DFT results

r2SCAN+rVV10 gives Pca2₁ HfO2 with 3.12% Mg on cation sites, compensated by vacancies on 1.56% of O sites ((111) film, 0% epitaxial strain, one Hf31MgO63 SQS supercell) a volume per cation site of 33.14 Å³, a mean polar displacement of the anions from their fluorite sites of 0.274 Å and a mean in-plane stress (positive if tensile) of 0.4 GPa.
r2SCAN+rVV10 gives cubic rocksalt (B1) AlN with 41.7% lutetium substitution on the cation sublattice (stress-free, Al28Lu20N48 SQS supercell, one configuration) a volume per cation site of 21.37 Å³.
r2SCAN+rVV10 predicts that tetragonal (P42/nmc) HfO2 with Ce on 18.8% of the cation sites (stress-free, one quasi-random Hf26Ce6O64 cell) (remark: the tetragonal cell is distorted, and is tetragonal only on average) has a volume per cation site of 34.48 Å³.
r2SCAN+rVV10 gives wurtzite AlN with 4.17% B on the cation sublattice (biaxially strained (-2%) (0001) film, single Al46B2N48 SQS, coherent polarization reversal through the layered hexagonal phase) a volume per cation site (at the transition state) of 18.35 Å³, a c/a ratio (at the transition state) of 1.537 and a calculated band gap (at the transition state) of 4.36 eV.
r2SCAN+rVV10 gives wz-AlN:Li,Si with 4.17% Li and 8.33% Si as percentages of all cation sites (stress-free, Al42Si4Li2N48 SQS supercell, one configuration) a volume per cation site of 20.55 Å³, a c/a ratio of 1.601 and a mean internal parameter u of 0.3815.
r2SCAN+rVV10 predicts that HfO2 + 3.12 at.% Ca (cation basis), orthorhombic Pbca, antipolar, with 1.56% of O sites empty to balance the dopant charge (εxx = εyy = -1% referred to the polar phase's (001) plane, this phase's own lowest-energy orientation, one SQS realization, Hf31CaO63) has a volume per cation site of 32.80 Å³ and a mean in-plane stress (positive if tensile) of -3.3 GPa.
r2SCAN+rVV10 gives cubic rocksalt (B1) ZnO with 50% magnesium substitution on the cation sublattice (stress-free, Zn24Mg24O48 SQS supercell, one configuration) a volume per cation site of 18.87 Å³.
r2SCAN+rVV10 predicts that Pca2₁ HfO2 with 9.38% Mn on cation sites, compensated by vacancies on 4.69% of O sites (no applied stress, Hf29Mn3O61 quasirandom supercell (one configuration), homogeneous reversal via polar-spacer layer interchange) (remark: the polar phase is strongly distorted) has a volume per cation site (at the transition state) of 33.30 Å³ and a calculated band gap (at the transition state) of 2.15 eV.